DFT results

At the r2SCAN+rVV10 level, SiN<sub>2</sub>H<sub>6</sub>F<sub>4</sub> [P2<sub>1</sub>/c, no. 14] shows a shear modulus of 7.8 GPa, an elastic modulus (E) of 20.4 GPa, a Poisson's ratio σ of 0.31, a calculated density of 2.06 g/cc, a B of 10.1 GPa and an A^U of 14.